Computed values

With r²SCAN+rVV10, we obtain for orthorhombic KMgPO₄ (No. 33) a total magnetic moment per atom of 0.00 μB per atom.
Calculations on LiGe (R-3m) with r2SCAN meta-GGA yield a total magnetic moment per atom of 0.00 μB per atom.
With r2SCAN meta-GGA, we obtain for cubic Y₃AlBr₃ (No. 221) a total magnetic moment per atom of 0.00 μB per atom.
Calculations on PbGeS3 (P21) with r²SCAN+rVV10 yield a total magnetic moment per atom of 0.00 μB per atom.
With r²SCAN+rVV10, we obtain for orthorhombic Cs₂SiP₂ (No. 72) a total magnetic moment per atom of 0.00 μB per atom.
With r2SCAN meta-GGA, we obtain for BaCu2S2 (P-3m1) a total magnetic moment per atom of 0.00 μB per atom.
With r²SCAN+rVV10, we obtain for rhombohedral RbRhSe₂ (No. 166) a total magnetic moment per atom of 0.00 μB per atom.
Calculations on hexagonal Ti₄HgInC₂ (No. 187) with r2SCAN meta-GGA yield a total magnetic moment per atom of 0.00 μB per atom.